| compound | space group | method | wavenumber of the lowest-lying optical phonon at the Brillouin zone centre (negative if imaginary) [cm⁻¹] |
|---|---|---|---|
| monoclinic AlBiSe₃ (aluminum bismuth selenide) | C2/m, no. 12 | MACE-MPA-0+D3(BJ) (machine-learned potential) | 25.04 |